At the DFT-PBEsol level, V5Ga (space group Cmmm) (remark: without LO-TO splitting) shows an ω_max(Γ) of 318 1/cm. According to PBEsol+D3(BJ), ordered Cd0.5Zn0.5Te (space group P3m1, #156) has a V/N of 29.8 Å³ per atom. According to DFT-PBEsol, FeNi4 (space group Immm, #71) has a magnetic moment of 1.02 Bohr magnetons per atom. As measured, FeNi4 (fcc, Fm-3m) has a saturation moment per atom of 1 μB (0 K). At the DD-RSH-CAM level, C4Si3Ti (space group P-4m2, #115) shows a calculated energy band gap of 1.95 eV.